Simulation summary

Q: What does GGA-PBEsol give for Co$_6$BPb$_2$ (space group Fm-3m, #225)?
A: The bulk modulus B is 194 GPa.

Task: estimate the PBEsol+U result for LaCrF6 (space group Fm-3m).
Answer: bulk modulus B 85 GPa

Task: estimate the SevenNet-l3i5 (machine-learned potential) result for NbRu$_2$Fe (space group P4/mmm, #123).
Answer: bulk modulus B 278 GPa

Q: What does PET-OMat-S (machine-learned potential) give for Eu$_2$Mg$_4$SiGe$_3$ (space group Amm2, #38)?
A: The bulk modulus B is 49 GPa.

Q: What does EAM (force field) give for Mg$_2$CuAl (space group P6$_3$/mmc, #194)?
A: The bulk modulus B is 60 GPa.

Q: What does r²SCAN give for TaNb$_2$MoAs$_4$ (space group P1, #1)?
A: The bulk modulus B is 181 GPa.

Task: estimate the HSE result for NbRuN (space group P4/nmm, #129).
Answer: bulk modulus B 316 GPa

Task: estimate the MACE-MPA-0 (machine-learned potential) result for SrCa5Ir2O12 (space group P1).
Answer: bulk modulus B 93 GPa

Q: What does GGA-PBEsol give for RbCdInCl$_6$ (space group P312, #149)?
A: The bulk modulus B is 16 GPa.

Task: estimate the PET-OMat-S (machine-learned potential) result for PtNiF2 (space group R-3m).
Answer: bulk modulus B 34 GPa

Q: What does MACE-MPA-0 (machine-learned potential) give for BiSbAsP (space group P1, #1)?
A: The bulk modulus B is 35 GPa.

Task: estimate the PET-OMat-S (machine-learned potential) result for Zn$_3$SeTe$_2$ (space group P6$_3$mc, #186).
Answer: bulk modulus B 45 GPa